Task: estimate the r²SCAN+rVV10 result for an S atom (in FeHS; bonded to H and Fe; accepting an H bond from O) of the adsorbed product of the step O-Fe(C5H5)* + H2S → O-Fe(SH)* + CpH (earlier: FeCp2 binds at O-H and loses Cp as CpH) on α-cristobalite SiO2(101) with 4.9 single silanols per nm² (coverage 0.61 per nm²) (remark: the product may have lower forms).
Answer: bond length d(S-H) 1.35 Å, bond length d(S-Fe) 2.24 Å, length of the hydrogen bond accepted from oxygen, measured between H and the acceptor 2.23 Å and height z (z = 0 at the top heavy atom of the adsorbate-free surface) 2.0 Å